| Crystal | Symmetry | Case | Method | Remark | Result |
|---|---|---|---|---|---|
| hexagonal Sr$_{2}$RuGa$_{3}$ | P6$_{3}$/mmc, no. 194 | neutral strontium vacancy, 36-atom supercell | r²SCAN | - | average nearest-neighbor outward relaxation at the defect site -0.010 Å; max. displacement of host atoms 0.462 Å |
| NbWGeSi3 | P4mm | neutral W vacancy, 24-atom cell, from the pure elements | AM05 | doubtful: it includes the strain energy of another functional's geometry | defect formation energy 3.87 eV |
| triclinic In$_{3}$Al$_{3}$P$_{4}$Sb$_{2}$ | P1, no. 1 | neutral indium vacancy (next to 3 P and 1 Sb), 48-atom cell, μ$_{i}$ = μ$_{i}$(pure element) | LDA | doubtful: it includes the strain energy of another functional's geometry | defect formation energy 2.40 eV |
| monoclinic ordered SnS$_{1.6}$Se$_{0.4}$ | C2/m, no. 12 | 2D sheet, 2-layer slab | r²SCAN+D3(BJ)-ATM | - | VBM depth below vacuum 6.52 eV |
| tetragonal BaMgAgGe$_{2}$ | I$\bar{4}$m2, no. 119 | indium on the germanium site, 1/18 substitution | optB88-vdW | - | electronic DOS in a window of about ±0.4 eV centered on the Fermi energy 0.278 states/eV per atom |
| La$_{6}$Ag$_{5}$Al | - | (010)-oriented slab, parent-cubic {110} orientation, thickness of about 8 Å, with replacement of the outermost silver by zinc | HSE12s | - | electron work function 3.05 eV |
| Ba3LaRu2O9 | P63/mmc | Re substituting for Ru, 1 in 4 | HLE16 | doubtful: the moment doesn't fit the electron count, so bands are partly filled on this k-mesh | total magnetic moment per cell 7.405 μB; largest local magnetic moment (spin contribution) 1.845 μB |
| rhombohedral BaMgSeSO$_{8}$ | R3, no. 146 | - | MACE-MPA-0 (machine-learned potential) | - | compression modulus 47 GPa |